VBr2 (P-3m1); LDA (remark: not the ground state); elastic constant C44: 9.01 GPa; largest spin moment on one atom: 3.122 μB; Poisson's ratio (Hill average): 0.274
PtCoSi<sub>4</sub> (R-3m, no. 166); MACE-MPA-0 (machine-learned potential); elastic constant C44: 44.00 GPa; Poisson's ratio (Hill average): 0.380; longitudinal speed of sound in a polycrystal: 5.652 km/s; transverse speed of sound in a polycrystal: 2.489 km/s; elastic Debye temperature: 342.2 K
Al<sub>4</sub>P<sub>2</sub>AsSb (P-42m, no. 111); PET-OMAD-S (machine-learned potential); elastic constant C44: 45.95 GPa; Poisson's ratio (Hill average): 0.280; Vickers hardness (empirical estimate): 5.398 GPa; longitudinal speed of sound in a polycrystal: 5.952 km/s; transverse speed of sound in a polycrystal: 3.289 km/s; elastic Debye temperature: 383.5 K
Al2PAs (R3m); PET-OMAD-S (machine-learned potential); elastic constant C44: 33.55 GPa; Poisson's ratio (Hill average): 0.283; Vickers hardness (empirical estimate): 5.818 GPa; longitudinal speed of sound in a polycrystal: 6.438 km/s; transverse speed of sound in a polycrystal: 3.544 km/s; elastic Debye temperature: 422.1 K
ordered In<sub>0.5</sub>Ga<sub>0.5</sub>Sb (P3m1, no. 156); LDA; elastic constant C44: 21.92 GPa
Zr<sub>2</sub>GeSiS<sub>2</sub> (P-4m2, no. 115); GGA-PBEsol (remark: doubtful); elastic constant C44: 84.66 GPa; Poisson's ratio (Hill average): 0.220; longitudinal speed of sound in a polycrystal: 6.779 km/s; transverse speed of sound in a polycrystal: 4.060 km/s; elastic Debye temperature: 521.4 K
Sc2CS (P3m1); PET-OMat-S (machine-learned potential); elastic constant C44: 21.76 GPa; Poisson's ratio (Hill average): 0.365; longitudinal speed of sound in a polycrystal: 6.344 km/s; transverse speed of sound in a polycrystal: 2.921 km/s; elastic Debye temperature: 360.1 K
Ti6GaAlC2 (P4/mmm); PET-OMat-S (machine-learned potential); elastic constant C44: 80.68 GPa